With GGA-PBEsol, we obtain for the cesium lithium lead bromide CsLiPb2Br6 (P4/mmm) an enthalpy of formation of -1.2 eV atom⁻¹. Calculations on the zirconium titanium tantalum nitride ZrTi3TaN5 (I4mm) with r²SCAN (remark: doubtful: it includes the strain energy of another functional's geometry) yield an enthalpy of formation of -1.7 eV atom⁻¹. With LDA, we obtain for ScBN2 (P-62m) (remark: doubtful: it includes the strain energy of another functional's geometry) an enthalpy of formation of -1.2 eV atom⁻¹. With GGA-PBEsol, we obtain for the tantalum molybdenum oxide TaMoO4 (P21/c) an enthalpy of formation of -2.2 eV atom⁻¹. With GGA-PBEsol, we obtain for the tungsten vanadium oxide WVO4 (Cmmm) (remark: doubtful: it includes the strain energy of another functional's geometry) an enthalpy of formation of -2.2 eV atom⁻¹. With LDA, we obtain for the hafnium zirconium tungsten fluoride HfZr2WF12 (R-3m) an enthalpy of formation of -3.1 eV atom⁻¹. With SCAN, we obtain for Ga2AlPAs2 (P3m1) an enthalpy of formation of -0.5 eV atom⁻¹. With GGA-PBE, we obtain for the cesium copper chloride CsCu2Cl3 (Cmcm) an enthalpy of formation of -1.0 eV atom⁻¹.